Computed values

compound	symmetry	system	method	remark	average distance from the impurity site to the 17 nearest atoms [Å]
monoclinic BCaIr	C2/m, no. 12	Ta_Ca, 1 out of 12	r²SCAN	doubtful: the cells may differ in a second way, such as a distortion that only some of them made, so their differences needn't come from the stated change	3.183
tetragonal IrNi3Si4Zr2	P-4m2, no. 115	Ta_Zr, 1 out of 8	r²SCAN	doubtful: the result may have an error that comes from the set-up or the analysis	3.009